DFT results

We ran PBEsol on W₆Mo₂Nb₂Ta in Cm, monoclinic (-3% (100) biaxial strain) and found that its D(E) averaged from about 0.4 eV below to about 0.4 eV above E_F is 0.444 states/eV per atom, its ΔE vs. the undeformed cell is 46.15 meV/atom and its mean biaxial stress (tension positive) is -15.99 GPa.
We ran r2SCAN on CdZnCu₂Pt₄Sc₈ in P2/m, monoclinic (-0.8% (001) biaxial strain) and found that its D(E) averaged from about 0.4 eV below to about 0.4 eV above E_F is 0.578 states/eV per atom, its ΔE vs. the undeformed cell is 1.381 meV/atom and its mean biaxial stress (tension positive) is -1.575 GPa.
We ran r2SCAN+SOC on Cu4PbSiS4Se2 in Cm (-3.6% biaxial strain in the (001) plane) and found that its D(E) averaged from about 0.4 eV below to about 0.4 eV above E_F is 0.320 states/eV per atom.
We ran OFR2 on Cu₄CaAs₂ in P4₂/mnm, tetragonal (in the unit cell of CaCu₄P₂) and found that its D(E) averaged from about 0.4 eV below to about 0.4 eV above E_F is 0.213 states/eV per atom.
When Al₄Cu₂WNb in C222, orthorhombic (ordered C222 structure) is calculated with SOGGA, the D(E) averaged from about 0.4 eV below to about 0.4 eV above E_F is 0.592 states/eV per atom.
When WSi7C8 in P3m1 is calculated with LDA, the D(E) averaged from about 0.4 eV below to about 0.4 eV above E_F is 0.121 states/eV per atom.
We ran r2SCAN on TiFe6Ge4Si2 in P6/mmm (remark: doubtful: the run may have ended in a false, metastable or unconverged electronic or spin state) and found that its D(E) averaged from about 0.4 eV below to about 0.4 eV above E_F is 0.542 states/eV per atom and its maximum site-projected spin moment is 2.355 μ_B.
We ran r2SCAN on Co₈MoWNb₂ in P3m1, trigonal (remark: doubtful: a missing or small moment may come from starting with too little spin, or none) and found that its D(E) averaged from about 0.4 eV below to about 0.4 eV above E_F is 1.446 states/eV per atom, its Hill-averaged shear modulus G_H is 122.5 GPa, its Young's modulus E in the Hill approximation is 320.0 GPa, its second-order elastic constant C11 is 479.8 GPa, its second-order elastic constant C12 is 187.4 GPa and its second-order elastic constant C13 is 170.1 GPa.